Within r2SCAN-D4//ωB97X-D3(BJ), gaseous ZnMe(CF3) (name: methyl(trifluoromethyl)zinc) (remark: this method's mean absolute error is over its lab check's limit) is found to have an IE_v of 9.98 eV. Within PBE0-D3(BJ)//ωB97X-D3(BJ), gaseous Rh(NH2)3 (name: triamidorhodium) (remark: not checked against measurements) is found to have an IE_v of 7.73 eV, an ionization energy (adiabatic) of 7.75 eV, an adiabatic electron affinity of 0.53 eV and a vertical detachment energy of the anion of 1.51 eV. gaseous tBuOH (name: tert-butanol) was studied in PBE0-D3(BJ)//ωB97X-D3(BJ), where its IE_v equals 9.99 eV and its ionization energy (adiabatic) equals 9.45 eV. Within PBE0-D3(BJ)//ωB97X-D3(BJ), gaseous ZrO(OH)2 (name: dihydroxooxozirconium) (remark: not checked against measurements) is found to have an IE_v of 10.34 eV, an ionization energy (adiabatic) of 9.24 eV, a vertical electron affinity EA_v of 0.95 eV, an adiabatic electron affinity of 1.12 eV and a vertical detachment energy of the anion of 1.23 eV. Within ωB97M-V//ωB97X-D3(BJ), gaseous PtMe (name: methylplatinum) (remark: not checked against measurements; spin-contaminated) is found to have an IE_v of 8.82 eV. Within r2SCAN-D4//ωB97X-D3(BJ), gaseous SbI (name: antimony monoiodide) (remark: not checked against measurements) is found to have an IE_v of 8.04 eV, an ionization energy (adiabatic) of 8.06 eV and an adiabatic electron affinity of 1.59 eV. Within r2SCAN-D4//ωB97X-D3(BJ), gaseous RuClBr3 (name: tribromochlororuthenium) (remark: not checked against measurements) is found to have an IE_v of 8.71 eV, an ionization energy (adiabatic) of 8.75 eV and a vertical electron affinity EA_v of 2.75 eV. gaseous As(O)H2 (name: dihydridooxoarsenic) was studied in ωB97M-V//ωB97X-D3(BJ) (remark: not checked against measurements; spin-contaminated), where its IE_v equals 10.12 eV. gaseous Mg(OEt)2 (name: diethoxomagnesium) was studied in PBE0-D3(BJ)//ωB97X-D3(BJ) (remark: not checked against measurements), where its IE_v equals 8.74 eV, its ionization energy (adiabatic) equals 8.69 eV, its adiabatic electron affinity equals 0.54 eV and its vertical detachment energy of the anion equals 1.36 eV. Within CCSD(T)//ωB97X-D3(BJ), gaseous SnCl2I (name: dichloroiodotin) (remark: not checked against measurements) is found to have an IE_v of 8.98 eV, an ionization energy (adiabatic) of 8.24 eV and an adiabatic electron affinity of 4.04 eV. gaseous Al(MeCp)Me (name: methyl(methylcyclopentadienyl)aluminium) was studied in PBE0-D3(BJ)//ωB97X-D3(BJ) (remark: not checked against measurements), where its IE_v equals 6.04 eV, its ionization energy (adiabatic) equals 4.95 eV, its vertical electron affinity EA_v equals 0.18 eV, its AEA (anion rearranges) equals 0.90 eV and its vertical detachment energy of the rearranged negative ion equals 1.82 eV. Within B2GP-PLYP-D3(BJ)//ωB97X-D3(BJ), gaseous AsHF2 (name: difluoroarsine) is found to have an IE_v of 11.26 eV. Within r2SCAN-D4//ωB97X-D3(BJ), gaseous [TaF5]2 (name: tantalum pentafluoride dimer) (remark: not checked against measurements) is found to have an IE_v of 13.49 eV, an ionization energy (adiabatic) of 12.63 eV, a vertical electron affinity EA_v of 1.50 eV, an adiabatic electron affinity of 1.73 eV and a vertical detachment energy of the anion of 2.86 eV. gaseous SiF3(SH) (name: trifluoro(sulfanyl)silane) was studied in r2SCAN-D4//ωB97X-D3(BJ) (remark: not checked against measurements), where its IE_v equals 11.02 eV, its ionization energy (adiabatic) equals 10.52 eV, its adiabatic EA (anion relaxes to weakly associated fragments) equals 0.24 eV and its vertical detachment energy of the anion (weakly bound fragments) equals 3.24 eV. gaseous AlCl2(PH3) (name: dichloro(phosphine)aluminium) was studied in B2GP-PLYP-D3(BJ)//ωB97X-D3(BJ) (remark: not checked against measurements), where its IE_v equals 7.38 eV, its ionization energy (adiabatic) equals 6.22 eV, its vertical electron affinity EA_v equals 0.97 eV, its adiabatic EA (anion relaxes to weakly associated fragments) equals 1.84 eV and its vertical detachment energy of the anion (weakly bound fragments) equals 2.92 eV. Within B2GP-PLYP-D3(BJ)//ωB97X-D3(BJ), gaseous Ta(NMe2)4 (name: tetrakis(dimethylamido)tantalum) (remark: not checked against measurements) is found to have an IE_v of 4.86 eV and an ionization energy (adiabatic) of 4.14 eV.